Calculated properties

Crystal; Space group; Case; Method; Remark; CBM effective mass [mₑ]
Mg2Zn3S5; R3m; -1.5% biaxial strain in the (0001) plane; PBEsol; -; 0.20
Cl9K3Sb2; P321; under biaxial strain of +1.5% in the (0001) plane; r2SCAN; -; 0.97
As2Ga2Sr; P21/c; -3% biaxial (001) strain at constant perpendicular cell length; TASK; -; 0.37
BaO6PbTi2; I4mm; -; PBEsol; doubtful; 0.67